Calculated properties

PET-OMAD-S (machine-learned potential) run on ScRuGa (P6̄2m), neutral missing Ga atom (V_Ga) (next to 3 Ru and 6 Sc), 27-site supercell, all Δμ = 0 relative to the elemental phases finished: defect formation enthalpy ΔH_f = 2.20 eV
HSE06 run on Zr₂RuGe₂ (P4/mbm), neutral missing Ru atom (V_Ru), 30-site supercell, all Δμ = 0 relative to the elemental phases (remark: doubtful: it includes the strain energy of another functional's geometry) finished: defect formation enthalpy ΔH_f = 2.73 eV
r2SCAN+rVV10 run on Nb₄NiInC₂ (P6̄m2), neutral In antisite on the Nb site (In_Nb) (site 2 of 2), 32-site supercell, all Δμ = 0 relative to the elemental phases finished: defect formation enthalpy ΔH_f = 2.27 eV
r2SCAN+rVV10 run on CsICl₆ (R3̄m), neutral missing I atom (V_I), 32-site supercell, all Δμ = 0 relative to the elemental phases (remark: doubtful: the cell's symmetry or starting geometry may have kept it from a lower structure) finished: defect formation enthalpy ΔH_f = 5.41 eV
r²SCAN run on Ba2PtPdGa6 (R-3m), neutral Pt vacancy, 40-atom cell, from the pure elements finished: defect formation enthalpy ΔH_f = 2.70 eV
r2SCAN+SOC run on CsPdTe (C2/m), neutral missing Cs atom (V_Cs), 36-site supercell, all Δμ = 0 relative to the elemental phases (remark: doubtful: it includes the strain energy of another functional's geometry) finished: defect formation enthalpy ΔH_f = 2.37 eV
r²SCAN run on La₃ScPd₁₂ (P4/mmm), neutral La self-interstitial (Laᵢ), 32-site supercell, all Δμ = 0 relative to the elemental phases finished: defect formation enthalpy ΔH_f = 5.35 eV
r²SCAN run on Y₃NiAl₃ (P1̄), neutral missing Al atom (V_Al) (next to 2 Al and 3 Ni), 28-site supercell, all Δμ = 0 relative to the elemental phases finished: defect formation enthalpy ΔH_f = 2.27 eV
rev-vdW-DF2 run on Ra₂ZrSnO₆ (Fm3̄m), neutral Ra antisite on the Zr site (Ra_Zr), 40-site supercell, all Δμ = 0 relative to the elemental phases (remark: doubtful: it includes the strain energy of another functional's geometry) finished: defect formation enthalpy ΔH_f = 11.11 eV
r²SCAN run on Mn₃Ge (I4/mmm), neutral missing Mn atom (V_Mn) (site 2 of 2), supercell of 32 atoms, under manganese-rich conditions (remark: doubtful) finished: defect formation enthalpy ΔH_f = 1.09 eV
SevenNet-0 (machine-learned potential) run on MnFe₄Co₃ (R3̄m), neutral missing Co atom (V_Co), 32-site supercell, all Δμ = 0 relative to the elemental phases finished: defect formation enthalpy ΔH_f = 0.92 eV
HSE06 run on Zr6Pb2O (P4/mnc), neutral Zr vacancy (site 1 of 2), 36-atom cell, from the pure elements (remark: doubtful: it includes the strain energy of another functional's geometry) finished: defect formation enthalpy ΔH_f = 1.55 eV
PBEsol run on CaFeOSe (Pnma), neutral Fe interstitial, 32-atom cell, from the pure elements finished: defect formation enthalpy ΔH_f = 2.49 eV
HSE06 run on PdAu7 (Fm-3m), neutral Pd vacancy, 32-atom cell, Pd-rich (remark: doubtful: it includes the strain energy of another functional's geometry) finished: defect formation enthalpy ΔH_f = 1.19 eV
r²SCAN run on TaTi7Si7Ge (Pm), neutral Si vacancy (site 3 of 7), 32-atom cell, from the pure elements (remark: doubtful: it includes the strain energy of another functional's geometry) finished: defect formation enthalpy ΔH_f = 1.40 eV
rVV10 run on CaYPd₆ (P6̄m2), neutral missing Pd atom (V_Pd) (site 1 of 2), 24-site supercell, all Δμ = 0 relative to the elemental phases (remark: doubtful: it includes the strain energy of another functional's geometry) finished: defect formation enthalpy ΔH_f = 1.02 eV